According to r²SCAN+rVV10, the etch step (*Si)GeH2Cl → *SiCl + GeH2(g) (GeH2 leaving) on H-terminated Si(111) with one H per top-layer Si atom (1.15 nm² surface cell) (remark: the saddle covers only part of the step) has a Si-Cl separation at the saddle point (bond formed in the reaction) of 2.29 angstrom, a Ge-Cl separation at the saddle point (bond broken in the reaction) of 2.45 angstrom, a Ge-Si separation at the saddle point (bond broken in the reaction) of 2.92 angstrom and a lower bound on the imaginary frequency of the transition state of 117 cm⁻¹.

At the r²SCAN+rVV10 level, the etch step (*O)Si(CH3)3 + HCl(g) → *OH + SiCl(CH3)3(g) (HCl breaking the last Si-O back bond) on hydroxylated (101) face of α-cristobalite (SiO2) bearing 4.9 Q³ silanols per nm² (1.63 nm² surface cell) shows a Si-Cl distance at the transition state (a bond that the reaction forms) of 2.53 Å, a O-H distance at the transition state (a bond that the reaction forms) of 0.98 Å, a scissile Cl–H bond length in the transition structure of 2.15 angstrom and a scissile Si–O bond length in the transition structure of 2.21 angstrom.

At the r²SCAN+rVV10 level, the reaction Si2Cl6 → Si(SiCl3)Cl2* + Cl* on bare TiN(100) (1.16 nm² cell) (remark: an unconfirmed saddle) shows a dTS(Si–Cl) of the bond cleaved in the reaction of 2.95 angstrom and a lower bound on the imaginary frequency of the transition state of 37 cm⁻¹.

At the r²SCAN+rVV10 level, the etch step (*Ge)(*GeCl)(*Si)SiCl + HCl(g) → (*Ge)(*GeCl)SiCl2 + *SiH (HCl breaking the Si-Si back bond) on Si0.5Ge0.5(100)(2×1) with one Cl per dimer atom (1.22 nm² surface cell) (remark: one random arrangement of the alloy) shows a Si-Cl separation at the saddle point (bond formed in the reaction) of 2.86 angstrom, a Si-H separation at the saddle point (bond formed in the reaction) of 1.68 angstrom, a Cl-H separation at the saddle point (bond broken in the reaction) of 1.83 angstrom, a Si–Si distance at the saddle point, bond broken by the reaction of 2.77 angstrom and a lower bound on the imaginary frequency of the transition state of 484 cm⁻¹.